First-principles data

crystal; symmetry; method; average volume per atom [Å3/atom]
Sr2Sc; I4/mmm; MACE-MPA-0 (machine-learned potential); 41.5